compound & system & theory & remark & stable charge state at the VBM of 4H-SiC [e] & stable charge q for a Fermi energy at the 4H-SiC conduction-band edge [e] \\
\hline
Si vacancy with added H near the interface of SiO2 on the polar faces of 4H-SiC & 3.2 Å into the 4H-SiC from its (0001) silicon-face interface with SiO$_{2}$ (interface 1) & hybrid DFT (HSE06) & one site in one model; shallow levels aren't counted; the passivant doesn't stay bonded at the defect; the defect moves or rebonds away from this site & 3 & -3 \\